r²SCAN-D4/SMD//B3LYP-D4 gives the aqueous cleavage of the Si-C bond of Si(OH)3-CH3 (a cluster model of a low-k organosilicate) by F⁻ (4 further explicit waters, etchant at 1 mol/L, associative path) (remark: this method missed its lab check) a free energy of activation ΔG$_{act}$ (25 °C, max. rise from reactants or any prior minimum) of 144.1 kJ/mol and a log₁₀(k$_{TST}$/s⁻¹) per bond (25 °C, [etchant] = 1 M) of -12.5. LC-ωPBE-D3(BJ)/SMD//B3LYP-D4 gives H$_3$PO$_4$-assisted hydrolysis of the Ge–Ge bond in the germanium cluster model GeH(GeH$_3$)(OH)-GeH$_3$ in aqueous solution (adduct-free direct pathway, 1 M etchant, 3 added explicit waters) (remark: this method missed its lab check; ωB97M-V's barriers for Ge and SiGe are far above those from measured etch rates) a free energy of activation ΔG$_{act}$ (25 °C, max. rise from reactants or any prior minimum) of 160.7 kJ/mol and a log₁₀(k$_{TST}$/s⁻¹) per bond (25 °C, [etchant] = 1 M) of -15.4. PBE0-D3(BJ)/SMD//B3LYP-D4 gives the reaction of the F⁻ anion with the silicon nitride model compound Si(NH$_2$)$_2$(OH)-NHSiH$_3$ to break the Si–N bond under aqueous conditions (extra explicit waters: 2, etchant: 1 M, mechanism: associative) (remark: this method missed its lab check; ωB97M-V's Si-N barriers are far below those from measured etch rates) a free energy of activation ΔG$_{act}$ (25 °C, max. rise from reactants or any prior minimum) of 61.7 kJ/mol and a log₁₀(k$_{TST}$/s⁻¹) per bond (25 °C, [etchant] = 1 M) of 2.0. ωB97M-V/SMD//B3LYP-D4 gives the breaking of the Nb-O bond in a cluster model of Nb2O5, NbO(OH)2-ONbO(OH)2, on reaction with F⁻ in the aqueous phase (3 further explicit waters, etchant at 1 mol/L, a path on which the metal first binds the new group) (remark: this method missed its lab check; rough, as its top isn't a saddle; the metal has fewer neighbors than in many solids, so may react far more easily than its film; the metal may hold too few waters; ωB97M-V's barriers on metals are below measured ones; forms with a further bridge, which can be much lower, were left out) a free energy of activation ΔG$_{act}$ (25 °C, max. rise from reactants or any prior minimum) of 43.1 kJ/mol and a log₁₀(k$_{TST}$/s⁻¹) per bond (25 °C, [etchant] = 1 M) of 5.3.